DFT results

* solid Zr(C8H14NO2)2(OiPr)2 (C8H14NO2 has SMILES CCN(CC)C(=O)C=C(C)[O-]), crystalline molecular solid, P21/c symmetry, primitive-cell Z = 4: rev-vdW-DF2 average Zr–O bond length 2.099 Å, nearest C–H distance between neighboring molecules 2.78 Å, closest intermolecular H···H contact 2.23 Å, nearest O–H distance between neighboring molecules 2.58 Å, nearest Zr–C distance between neighboring molecules 4.13 Å